DFT results

## cubic perovskite KMgH3, Ba dopant on a K site, 1 out of 8
optB88-vdW results
remark: doubtful: it includes the strain energy of another functional's geometry
ΔE_sub: 0.15 eV

## VMnP [P4/nmm], (100) slab, d_slab = 8.7 Å
PBE results
remark: doubtful
magnetic moment: 0.52 Bohr magnetons per atom

## InN [F-43m], (110) slab, d_slab = 14.3 Å
PBE results
electron affinity: 4.88 eV
lab value: InN (P63mc): electron affinity 5.8 eV (approximate value)

## Si3H, two-dimensional crystal, outermost H replaced by F
PBE results
electron affinity: 5.75 eV

## CuNi [P4/mmm], (110) slab, d_slab = 5.3 Å
PBEsol results
workfunction: 4.95 eV

## Cd2PI [P3m1], neutral P self-interstitial, 36 atoms per supercell, pure elements as reference
LDA results
remark: doubtful: it includes the strain energy of another functional's geometry
formation enthalpy: 1.23 eV

## SnSi5C4Ge2 [P3m1]
GFN1-xTB (tight binding) results
mean density of states in a window of roughly ±0.4 eV centred on E_F: 0.143 states/eV per atom

## HgS, (110) thin film, film thickness ~12 Å
LDA results
ionization potential (IP): 5.73 eV

## InBi [P4/nmm], (001) slab, d_slab = 19.5 Å
PW91 results
remark: doubtful: it includes the strain energy of another functional's geometry
E_surf: 0.14 J/m^2

## ordered InCl0.5Br0.5 [Amm2]
rev-vdW-DF2 results
computed energy band gap: 1.11 eV

## SnPBr [Cm]
rev-vdW-DF2 results
computed energy band gap: 0.30 eV

## ordered In0.5Al0.5P0.5As0.5 [R3m], (11-20) slab, d_slab = 4.1 Å
LDA results
computed energy band gap: 1.75 eV

## ScInAl2O6 [R3]
PBEsol results
electron effective mass m*: 0.41 m_0

## PtAl [P4/mmm], (110) surface, 9.0 Å film
PBEsol results
E_surf: 1.06 J/m^2

## SnPtTe4, (110) thin film, ~11 Å thick ({100} of the parent cubic lattice), outermost Pt replaced by Hf
BLYP results
electron affinity: 4.31 eV

## orthorhombic NiSi [Pnma], (100) slab, d_slab = 15.3 Å
PBE+D2 results
workfunction: 4.79 eV
lab value: NiSi (Pnma): work function 4.84 eV